r2SCAN+rVV10 gives the reaction RuCpEt(CO)2 → Ru(C5H5)Et(CO)* + CO (RuCpEt(CO)2 = dicarbonyl(cyclopentadienyl)(ethyl)ruthenium) at a full inhibitor layer of acetic acid (bound by AcOH + OH* → C2H3O2* + H2O; 3.4 per nm²) on amorphous SiO₂ surface with an OH density of 4.1 nm⁻² (1.45 nm² cell) (remark: an unconfirmed saddle; one patch of a glass that a learned potential made; the slab has a lower form) a r‡(Ru–O) for the reacting atoms of 3.27 Å and a r‡(Ru–C) for the reacting atoms of 3.51 Å. r2SCAN+rVV10 gives the reaction Ru(acac)3 → Ru(acac)2* + acac* (Ru(acac)3 = tris(acetylacetonato)ruthenium) at a full inhibitor layer of aniline (bound by aniline → C6H6N* + ½ H2; 1.9 per nm²) on bare Ru(0001) (1.57 nm² cell) (remark: an unconfirmed saddle) a reacting Ru-O distance at the transition state, shortest of 3 of 2.11 Å, a reacting Ru-O distance at the transition state, longest of 3 of 3.36 Å and a transition-state Ru–Ru distance between the reacting atoms of 2.77 Å. r2SCAN+rVV10 predicts that the reaction [C6H12BO2]* + Ru(tmm)(CO)3 → [C6H12BO2]Ru(tmm)(CO)2* + CO (Ru(tmm)(CO)3 = tricarbonyl(trimethylenemethane)ruthenium) at a full inhibitor layer of pinacolborane (bound by HBpin + H* → BC6H12O2* + H2; 1.7 per nm²) on amorphous Si₃N₄ with surface densities of 4.3 NH₂ and 4.3 NH per nm² (1.16 nm² cell) (remark: one patch of a glass that a learned potential made; the slab has a lower form) has a r‡(Ru–O) for the reacting atoms of 3.46 Å and a r‡(Ru–C) for the reacting atoms of 3.18 Å.